DFT results

Crystal; Symmetry; Case; Method; Remark; Result
CaAlSi(110) slab; No. 109; 13.4 Å film; DFT-PBEsol; -; mean density of states in a window of roughly ±0.2 eV centred on EF 0.386 states/eV per atom
W2TiMoTe8; P-6m2; -; HSE12s; -; mean density of states in a window of roughly ±0.4 eV centred on EF 0.126 states/eV per atom
MgCdZn4Te6; No. 1; neutral H_i defect, 36-atom cell, from the pure elements; DFT-HSE06; doubtful: it includes the strain energy of another functional's geometry; E_form 2.3 eV
Mg2SeI2; No. 166; atomically thin sheet, 2 layers; rev-vdW-DF2; -; ionisation energy 6.3 eV
RbF2; I4/mmm; Cs substituting for Rb, 1 in 8; PET-MAD-S 1.6 (machine-learned potential); -; substitution energy E_sub 0.0 eV
TiSi; -; (010) film, about 8 Å thick; DFT-PBEsol; -; calculated band-gap energy 0.0 eV
TiSnS4(110) slab; No. 74; 5.0 Å film; DFT-r2SCAN; -; calculated band-gap energy 1.2 eV
CoCu(10-11) slab; No. 166; 6.4 Å film; DFT-HSE06; doubtful: the cells may be in different spin or electronic states, so their differences needn't come from the stated change; "mean density of states in a window of roughly ±0.2 eV centred on EF 0.283 states/eV per atom; DOS spin polarization near EF -13.53 %"
CdZnGeO4; No. 8; N_O defect (site 4 of 8), 6.25% N; DFT-r2SCAN; -; "unit-cell edge length a 17.01 Å; cell parameter along the b axis 3.205 Å; lattice parameter c 6.098 Å; doped-site bond distance d_avg, averaged over the 4 nearest neighbours 2.014 Å; change in cell volume per atom 0.236 %"
CuZnF5; No. 15; neutral Va_F defect (site 3 of 3), 28-atom cell; DFT-HSE06; "not the ground state; doubtful"; calculated widest band gap in the vicinity of the Fermi level 2.134 eV
PdCu7; No. 225; Ni_Pd defect, 1 in 4; MACE-MPA-0 (machine-learned potential); -; substitution energy E_sub 0.4 eV
ScNbSi(100) slab; No. 129; 9.6 Å film; DFT-HSE06; -; WF 3.8 eV
In3GaSb4; C2; Te substituting for Sb (site 1 of 2), 1 in 12; DFT-PBEsol; -; mean density of states in a window of roughly ±0.4 eV centred on EF 0.425 states/eV per atom
Cu2ZnSiS4; No. 31; Zr_Zn defect, 1 in 4; CAM-B3LYP; -; calculated E_gap (HOMO-LUMO) 3.206 eV
Ca3Mg2Al7(100) slab; No. 12; 9.2 Å film; HSE03; doubtful; mean density of states in a window of roughly ±0.2 eV centred on EF 0.398 states/eV per atom
FeIr7; I4/mmm; Ru substituting for Fe, 1 in 4; DFT-PBEsol; -; substitution energy E_sub 0.1 eV
Zr2Pt3Se10; No. 164; neutral Va_Zr defect, 45-atom cell, from the pure elements; vdW-DF2; doubtful: it includes the strain energy of another functional's geometry; E_form 5.6 eV
AlB3P4; No. 160; neutral Va_B defect (site 2 of 3), 32-atom cell, from the pure elements; PET-OMAD-S+D3(BJ) (machine-learned potential); -; E_form 3.4 eV
YTaN2O; No. 26; -; DFT-PBEsol; -; "ε∞ (isotropic average) 7.411; directionally averaged long-wavelength refractive index 2.722"
CaScCuSe3; No. 63; Ni_Cu defect, 1 in 6; DFT-r2SCAN; -; "unit-cell edge length a 3.880 Å; cell parameter along the b axis 13.09 Å; lattice parameter c 10.16 Å; doped-site bond distance d_avg, averaged over the 4 nearest neighbours 2.391 Å; change in cell volume per atom -0.222 %"
CoGa5; No. 140; Al_Ga defect (2-fold site), 1 in 20; r²SCAN+rVV10+SOC; -; mean density of states in a window of roughly ±0.4 eV centred on EF 0.331 states/eV per atom
AgPtCu10; No. 139; -; DFT (LDA); -; mean density of states in a window of roughly ±0.4 eV centred on EF 0.282 states/eV per atom
NiZnAs; No. 216; neutral Ni_As defect, 24-atom cell, from the pure elements; LAK; doubtful: it includes the strain energy of another functional's geometry; E_form 1.6 eV
Y5Ge3; No. 193; Si_Ge defect, 1 in 12; DFT-r2SCAN; -; "unit-cell edge length a 8.494 Å; lattice parameter c 6.439 Å; doped-site bond distance d_avg, averaged over the 11 nearest neighbours 3.220 Å; change in cell volume per atom -0.123 %"
Rh2Pd7(10-10) slab; No. 162; 8.2 Å film; DFT-PBEsol; -; WF 4.8 eV
Zr8In2C3N3; No. 164; neutral Va_N defect (site 2 of 2), 48-atom cell, from the pure elements; DFT-r2SCAN; -; E_form 4.3 eV
BaYPt2P2(11-20) slab; No. 164; 10.3 Å film; DFT-r2SCAN; -; "average nearest-neighbor distance 2.606 Å; slab thickness between the outermost nuclei 8.841 Å; shortest interatomic distance d_min 2.323 Å"
KTlCl4(001) slab; No. 88; 11.3 Å film; DFT-PBEsol; -; surface energy γ 0.1 J m⁻²
Nb2Mo3Se10; No. 8; atomically thin sheet, 2 layers; rVV10; -; WF 5.5 eV
Sr4Au2N; No. 139; -; rev-vdW-DF2; -; calculated band-gap energy 0.0 eV
scheelite-type EuMoO4(001) slab; -; 8.6 Å film; DFT-HSE06; -; net magnetization 1.2 Bohr magnetons per atom
CaMgPt2Al; -; film with its surfaces parallel to the (100) planes, about 10 Å thick, with Zn for the outermost Al; vdW-DF3-opt1; -; WF 3.8 eV